Calculated properties

AgPdSnS$_{4}$ (Imma, orthorhombic), 119Sn Mössbauer spectrum / r2SCAN / Sn isomer shift δ (vs. CaSnO$_{3}$ or SnO$_{2}$): 1.34 mm/s / quadrupole splitting ΔE$_{Q}$ of Sn: 0.62 mm/s / Sn-site V$_{zz}$: -7.41 ×10²¹ V/m² / quadrupole asymmetry parameter for tin: 0.15